Simulation summary

[PBEsol+D3] Ag2AlGaSe4 (I-4, #82): hole mass (harmonic mean over directions) = 0.278 m_e
[PBEsol] HfAuMn (I4mm), on the lattice of HfPdMn: net moment = 0.00 μB per atom
[r²SCAN] Cr2Os (Fd-3m, #227): density of states within about 0.2 eV of the Fermi level = 0.736 states/eV per atom
[r²SCAN] C2FeY (Amm2, #38): net moment = 0.44 μB per atom